First-principles data

Formula & Symmetry & Theory & Result \\
\hline
monoclinic Ca2 Zn1 & C2/m & DFT (r2SCAN) & number of 3d electrons per zinc atom in filled states 10; E$_F$-referenced center of mass of the occupied Zn 3d partial DOS -7.29 eV \\
hexagonal In5 Sn1 Sr5 & P-6m2 & DFT (r2SCAN) & number of 5s electrons per indium atom in filled states 1.2; E$_F$-referenced center of mass of the occupied In 5s partial DOS -5.38 eV; number of 5p electrons per indium atom in filled states 2.6; E$_F$-referenced center of mass of the occupied In 5p partial DOS -2.30 eV; number of 5s electrons per tin atom in filled states 1.7; E$_F$-referenced center of mass of the occupied Sn 5s partial DOS -6.63 eV \\
Sc3AuGe3 & C2/m & DFT (r2SCAN) & number of 3d electrons per scandium atom in filled states 1.9; E$_F$-referenced center of mass of the occupied Sc 3d partial DOS -2.03 eV; number of 5d electrons per gold atom in filled states 9.5; E$_F$-referenced center of mass of the occupied Au 5d partial DOS -5.93 eV; number of 4s electrons per germanium atom in filled states 1.4; E$_F$-referenced center of mass of the occupied Ge 4s partial DOS -9.20 eV \\
monoclinic Ag1 In3 Y3 & C2/m & DFT (r2SCAN) & number of 4d electrons per yttrium atom in filled states 1.9; E$_F$-referenced center of mass of the occupied Y 4d partial DOS -1.68 eV; number of 4d electrons per silver atom in filled states 9.7; E$_F$-referenced center of mass of the occupied Ag 4d partial DOS -5.16 eV; number of 5s electrons per indium atom in filled states 1.2; E$_F$-referenced center of mass of the occupied In 5s partial DOS -5.77 eV \\
rhombohedral Ge1 La4 S3 & R-3m & r2SCAN+rVV10 & number of 5d electrons per lanthanum atom in filled states 2.0; number of 4f electrons per lanthanum atom in filled states 0.2; E$_F$-referenced center of mass of the occupied La 4f partial DOS -2.16 eV; number of 4s electrons per germanium atom in filled states 1.3; E$_F$-referenced center of mass of the occupied Ge 4s partial DOS -7.31 eV; number of 4p electrons per germanium atom in filled states 3.0 \\
rhombohedral Am1 O6 Ra2 Sb1 & R-3m & DFT (r2SCAN) & number of 6d electrons per americium atom in filled states 1.5; barycentre of the filled part of the Am 6d band referenced to the valence band edge E$_v$ -5.00 eV; number of 5f electrons per americium atom in filled states 6.3; barycentre of the filled part of the Am 5f band referenced to the valence band edge E$_v$ -0.87 eV; number of 5s electrons per antimony atom in filled states 0.7; barycentre of the filled part of the Sb 5s band referenced to the valence band edge E$_v$ -9.39 eV \\
hexagonal Ga1 Mg1 N2 Ti4 & P-6m2 & DFT (r2SCAN) & number of 3d electrons per titanium atom in filled states 2.8; E$_F$-referenced center of mass of the occupied Ti 3d partial DOS -2.34 eV; number of 4s electrons per gallium atom in filled states 1.2; E$_F$-referenced center of mass of the occupied Ga 4s partial DOS -6.31 eV; number of 4p electrons per gallium atom in filled states 2.3; E$_F$-referenced center of mass of the occupied Ga 4p partial DOS -2.94 eV \\
monoclinic ordered Ta$_{0.5}$Nb$_{0.5}$ON & C2/m & DFT (r2SCAN) & number of 5d electrons per tantalum atom in filled states 2.4; barycentre of the filled part of the Ta 5d band referenced to the valence band edge E$_v$ -3.93 eV; number of 4d electrons per niobium atom in filled states 2.7; barycentre of the filled part of the Nb 4d band referenced to the valence band edge E$_v$ -3.41 eV; number of 2p electrons per oxygen atom in filled states 4.9; barycentre of the filled part of the O 2p band referenced to the valence band edge E$_v$ -3.18 eV \\
monoclinic B1 Ir1 Pd1 & P2$_1$/m & DFT (r2SCAN) & number of 5d electrons per iridium atom in filled states 7.8; E$_F$-referenced center of mass of the occupied Ir 5d partial DOS -3.62 eV; number of 4d electrons per palladium atom in filled states 9.2; E$_F$-referenced center of mass of the occupied Pd 4d partial DOS -2.99 eV; number of 2p electrons per boron atom in filled states 2.5; E$_F$-referenced center of mass of the occupied B 2p partial DOS -4.92 eV \\
monoclinic Rb3 Sc2 Se6 U1 & C2/m & r2SCAN+rVV10 & number of 4p electrons per selenium atom in filled states 4.9; barycentre of the filled part of the Se 4p band referenced to the valence band edge E$_v$ -3.51 eV \\
hexagonal ordered ScGa$_{1.5}$Al$_{0.5}$ & P6$_3$/mmc & DFT (r2SCAN) & number of 3d electrons per scandium atom in filled states 1.9; E$_F$-referenced center of mass of the occupied Sc 3d partial DOS -1.58 eV; number of 4s electrons per gallium atom in filled states 1.0; E$_F$-referenced center of mass of the occupied Ga 4s partial DOS -6.95 eV; number of 4p electrons per gallium atom in filled states 2.4; E$_F$-referenced center of mass of the occupied Ga 4p partial DOS -3.75 eV \\
rhombohedral Ag1 Au1 Ba1 Zn1 & R3m & DFT (r2SCAN) & number of 3d electrons per zinc atom in filled states 10; E$_F$-referenced center of mass of the occupied Zn 3d partial DOS -7.66 eV \\
NbCuZn11 & C2/m & DFT (r2SCAN) & number of 4d electrons per niobium atom in filled states 5.1; E$_F$-referenced center of mass of the occupied Nb 4d partial DOS -1.74 eV; number of 3d electrons per copper atom in filled states 9.8; E$_F$-referenced center of mass of the occupied Cu 3d partial DOS -3.70 eV; number of 3d electrons per zinc atom in filled states 10; E$_F$-referenced center of mass of the occupied Zn 3d partial DOS -7.92 eV \\
triclinic Ca1 Cr2 F12 & P-1 & r2SCAN+U+rVV10 & number of 3d electrons per chromium atom in filled states 3.6; barycentre of the filled part of the Cr 3d band referenced to the valence band edge E$_v$ -4.56 eV; number of 2p electrons per fluorine atom in filled states 5.4; barycentre of the filled part of the F 2p band referenced to the valence band edge E$_v$ -2.99 eV \\
cubic Cr4 Cu1 Hg1 S8 & F-43m & DFT (r2SCAN) & number of 3d electrons per copper atom in filled states 9.6; E$_F$-referenced center of mass of the occupied Cu 3d partial DOS -1.92 eV; number of 5d electrons per mercury atom in filled states 9.9; E$_F$-referenced center of mass of the occupied Hg 5d partial DOS -7.06 eV; number of 3d electrons per chromium atom in filled states 4.7; E$_F$-referenced center of mass of the occupied Cr 3d partial DOS -2.24 eV \\
tetragonal Ca2 Ga1 Pd4 Sb3 & P-4m2 & DFT (r2SCAN) & number of 5s electrons per antimony atom in filled states 1.6; E$_F$-referenced center of mass of the occupied Sb 5s partial DOS -9.95 eV; number of 5p electrons per antimony atom in filled states 3.7; E$_F$-referenced center of mass of the occupied Sb 5p partial DOS -3.44 eV \\
tetragonal Ce1 Cu2 O10 Ru1 Sr2 Y1 & I4mm & r2SCAN+U & number of 3d electrons per copper atom in filled states 9.2; barycentre of the filled part of the Cu 3d band referenced to the valence band edge E$_v$ -3.92 eV; number of 4d electrons per ruthenium atom in filled states 5.6; barycentre of the filled part of the Ru 4d band referenced to the valence band edge E$_v$ -5.03 eV; number of 2p electrons per oxygen atom in filled states 5.0; barycentre of the filled part of the O 2p band referenced to the valence band edge E$_v$ -3.11 eV \\
tetragonal Ca2 Ge4 Ir3 Rh1 & P-4m2 & DFT (r2SCAN) & number of 4d electrons per rhodium atom in filled states 8.5; E$_F$-referenced center of mass of the occupied Rh 4d partial DOS -2.86 eV; number of 5d electrons per iridium atom in filled states 8.2; E$_F$-referenced center of mass of the occupied Ir 5d partial DOS -3.09 eV; number of 4s electrons per germanium atom in filled states 1.5; E$_F$-referenced center of mass of the occupied Ge 4s partial DOS -9.49 eV \\
monoclinic As1 Ba1 Nb1 O6 & P2$_1$/c & DFT (r2SCAN) & number of 4p electrons per arsenic atom in filled states 1.2; barycentre of the filled part of the As 4p band referenced to the valence band edge E$_v$ -4.53 eV; number of 2p electrons per oxygen atom in filled states 5.0; barycentre of the filled part of the O 2p band referenced to the valence band edge E$_v$ -1.97 eV \\
ScCoRuSi2 & I-4m2 & DFT (r2SCAN) & number of 3p electrons per silicon atom in filled states 2.9; E$_F$-referenced center of mass of the occupied Si 3p partial DOS -3.81 eV \\
cubic Pb13 Rh4 Sr3 & Pm-3n & DFT (r2SCAN) & number of 4d electrons per rhodium atom in filled states 8.5; E$_F$-referenced center of mass of the occupied Rh 4d partial DOS -2.22 eV; number of 6s electrons per lead atom in filled states 1.7; E$_F$-referenced center of mass of the occupied Pb 6s partial DOS -8.53 eV; number of 6p electrons per lead atom in filled states 2.5; E$_F$-referenced center of mass of the occupied Pb 6p partial DOS -2.47 eV \\
tetragonal Fe2 Ge1 La1 P1 & I4mm & DFT (r2SCAN) & number of 4s electrons per germanium atom in filled states 1.4; E$_F$-referenced center of mass of the occupied Ge 4s partial DOS -9.07 eV; number of 4p electrons per germanium atom in filled states 3.1; E$_F$-referenced center of mass of the occupied Ge 4p partial DOS -3.00 eV; number of 3p electrons per phosphorus atom in filled states 3.8; E$_F$-referenced center of mass of the occupied P 3p partial DOS -4.29 eV \\
monoclinic Cs2 Np1 Pb1 S4 & P2/m & r2SCAN+rVV10 & number of 5p electrons per cesium atom in filled states 6.0; barycentre of the filled part of the Cs 5p band referenced to the valence band edge E$_v$ -8.68 eV; number of 6s electrons per lead atom in filled states 1.9; barycentre of the filled part of the Pb 6s band referenced to the valence band edge E$_v$ -6.48 eV; number of 6p electrons per lead atom in filled states 1.5; number of 6d electrons per neptunium atom in filled states 2.2 \\
tetragonal Ag1 C1 Co1 La2 & P4/mmm & DFT (r2SCAN) & number of 5d electrons per lanthanum atom in filled states 2.2; E$_F$-referenced center of mass of the occupied La 5d partial DOS -2.14 eV; number of 4f electrons per lanthanum atom in filled states 0.2; E$_F$-referenced center of mass of the occupied La 4f partial DOS -1.94 eV; number of 3d electrons per cobalt atom in filled states 7.7; E$_F$-referenced center of mass of the occupied Co 3d partial DOS -2.23 eV \\
monoclinic B8 O1 & Cm & DFT (r2SCAN) & number of 2p electrons per boron atom in filled states 2.1; barycentre of the filled part of the B 2p band referenced to the valence band edge E$_v$ -4.50 eV; number of 2p electrons per oxygen atom in filled states 4.6; barycentre of the filled part of the O 2p band referenced to the valence band edge E$_v$ -7.26 eV \\
tetragonal Ga1 Pt6 Y1 & P4/mmm & DFT (r2SCAN) & number of 4d electrons per yttrium atom in filled states 2.2; E$_F$-referenced center of mass of the occupied Y 4d partial DOS -3.38 eV; number of 5d electrons per platinum atom in filled states 9.0; E$_F$-referenced center of mass of the occupied Pt 5d partial DOS -3.25 eV; number of 4s electrons per gallium atom in filled states 1.3; E$_F$-referenced center of mass of the occupied Ga 4s partial DOS -6.87 eV \\
triclinic C$_{24}$H$_{28}$N$_4$O$_4$ & P-1 & r2SCAN+rVV10 & number of 2p electrons per carbon atom in filled states 2.8; barycentre of the filled part of the C 2p band referenced to the valence band edge E$_v$ -5.18 eV; number of 1s electrons per hydrogen atom in filled states 0.7; barycentre of the filled part of the H 1s band referenced to the valence band edge E$_v$ -5.53 eV; number of 2p electrons per oxygen atom in filled states 4.3; barycentre of the filled part of the O 2p band referenced to the valence band edge E$_v$ -3.95 eV \\
monoclinic ordered Ni$_2$Ga$_{0.5}$Al$_{0.5}$ & C2/m & DFT (r2SCAN) & number of 3p electrons per aluminum atom in filled states 2.5; E$_F$-referenced center of mass of the occupied Al 3p partial DOS -4.33 eV \\
monoclinic Ba1 Bi2 Co1 O10 P2 & P2$_1$/c & r2SCAN+U & number of 3d electrons per cobalt atom in filled states 7.2; barycentre of the filled part of the Co 3d band referenced to the valence band edge E$_v$ -2.41 eV; number of 3p electrons per phosphorus atom in filled states 1.0; barycentre of the filled part of the P 3p band referenced to the valence band edge E$_v$ -5.44 eV; number of 2p electrons per oxygen atom in filled states 5.1; barycentre of the filled part of the O 2p band referenced to the valence band edge E$_v$ -3.16 eV \\
nickelbischofite (NiCl$_2$·6H$_2$O) & - & r2SCAN+U+rVV10 & number of 3p electrons per chlorine atom in filled states 5.6; barycentre of the filled part of the Cl 3p band referenced to the valence band edge E$_v$ -1.10 eV \\
monoclinic Pt1 Sn2 Ti8 & C2/m & DFT (r2SCAN) & number of 5p electrons per tin atom in filled states 3.3; E$_F$-referenced center of mass of the occupied Sn 5p partial DOS -3.16 eV \\
orthorhombic Cs2 Po3 Ti1 & Cmcm & r2SCAN+rVV10 & number of 5p electrons per cesium atom in filled states 6.0; barycentre of the filled part of the Cs 5p band referenced to the valence band edge E$_v$ -9.26 eV; number of 3d electrons per titanium atom in filled states 2.7; barycentre of the filled part of the Ti 3d band referenced to the valence band edge E$_v$ -1.90 eV; number of 6p electrons per polonium atom in filled states 4.8; barycentre of the filled part of the Po 6p band referenced to the valence band edge E$_v$ -1.96 eV \\